Calculated properties

## HCO on ruthenium(0001) with a chd precoverage of 1.9 per nm², 1.59 nm² cell, chd: 1,3-cyclohexadiene
r²SCAN+rVV10//rev-vdW-DF2 results
remark: the same calculation in rev-vdW-DF2 missed its lab check on clean surfaces; an adsorbed state may be short-lived; the clean surface's cell may differ in width
change in adsorption energy from the clean surface (positive if weaker): 0.01 eV